Computed values

1. Ca2 O6 Ti1 Zr1 (P4mm, #99): DFT-PBE mean electron mass 0.79 m_e
2. B1 F4 I1 Pb1 (F4̄3m, #216): revPBE mean electron mass 1.37 m_e
3. Au1 Ba1 F1 Te1 (P4/nmm, #129): DFT-PBEsol mean electron mass 0.35 m_e
4. Al1 As4 Ga2 In1 (Cm, #8), under uniaxial strain of -1.5% in the [001] direction: TASK mean electron mass 0.19 m_e
5. Ga1 In1 O3 (Cm, #8), +1.6% axial strain along [001] at fixed cross-section: DFT-PBE mean electron mass 0.18 m_e
6. YPaO4 (I41/amd), +4.5% biaxial strain in the (001) plane: DFT-PBEsol mean electron mass 2.44 m_e
7. Al2 Bi1 La1 O6 (P4₂/mcm, #132): DFT-PBEsol mean electron mass 0.45 m_e
8. Zn5Se4Te (I-4m2), +3% shear strain between [110] and [001]: DFT-r2SCAN mean electron mass 0.12 m_e
9. In2GaAlO6 (P-6m2): PBE+D4 mean electron mass 0.22 m_e
10. O5 Ta2 (Cm, #8): DFT-PBEsol mean electron mass 2.38 m_e
11. marcasite FeS₂ (Pnnm, #58): DFT-PBE mean electron mass 1.52 m_e
12. defect chalcopyrite CdGa2Te4 (I-4), +2% biaxial strain in the (100) plane: DFT-PBEsol mean electron mass 0.10 m_e
13. Mg1 O6 Ti2 Zn1 (R3, #146): DFT-PBE (remark: doubtful) mean electron mass 3.14 m_e
14. α-Li₃N: DFT-PBE mean electron mass 0.30 m_e
15. Cd3 S4 Te1 Zn2 (I4̄m2, #119): DFT-PBEsol mean electron mass 0.10 m_e
16. Al1 Ga4 In1 P6 (R3, #146): DFT (LDA) mean electron mass 0.14 m_e
17. Cr2 Mg1 O4 (Fd3̄m, #227), under uniaxial strain of -2.4% in the [111] direction: SCAN (remark: not the ground state) mean electron mass 1.02 m_e
18. Ga1 In3 Se3 Te1 (P3m1, #156): DFT-r2SCAN mean electron mass 0.11 m_e
19. O6 Pb2 Sn1 Zr1 (P4/mmm, #123): DFT-PBE mean electron mass 0.26 m_e
20. BiTaO4 (Cmmm): DFT-PBEsol (remark: doubtful) mean electron mass 0.60 m_e
21. Hf1 O8 Si1 Sn2 (Cmmm, #65), under biaxial strain of +3% in the (001) plane: DFT-PBE mean electron mass 0.26 m_e
22. Cd1 Ge4 Mg3 O8 (Pm, #6): DFT (LDA) mean electron mass 0.68 m_e
23. CdAlS2Cl (P2/m): DFT (LDA) mean electron mass 0.24 m_e
24. Mo4S3Se4Te (Cm): r²SCAN+D3(BJ) mean electron mass 0.68 m_e
25. GaAlO3 (Cm), -3% biaxial strain in the (010) plane: GLLB-SC mean electron mass 0.37 m_e
26. cubic CsPbCl₃ (Pm3̄m, #221): DFT (LDA) mean electron mass 0.22 m_e
27. Ge5 Si9 (C2, #5), under biaxial strain of +1.6% in the (001) plane: GFN1-xTB (tight binding) (remark: doubtful: the gap is so narrow that the bands may be inverted) mean electron mass 0.35 m_e
28. Ge1 O6 Sn1 Zn2 (R3, #146): vdW-DF-cx mean electron mass 0.20 m_e
29. Mo3 O12 W1 (Pm, #6), under biaxial strain of +1% in the (001) plane: r²SCAN+rVV10 mean electron mass 1.09 m_e
30. Br4 Ca1 Cd1 (P2/m, #10): PBE+D3(BJ) mean electron mass 0.37 m_e
31. wolframite-type MgWO₄ (P2/c, #13), under biaxial strain of -0.8% in the (100) plane: DFT-r2SCAN mean electron mass 2.20 m_e
32. Pt2 S2 Se1 Sn1 Te3, 2D form, uniaxially strained by +2.4% along a shortest lattice vector, transverse dimensions unchanged: DFT-r2SCAN mean electron mass 3.66 m_e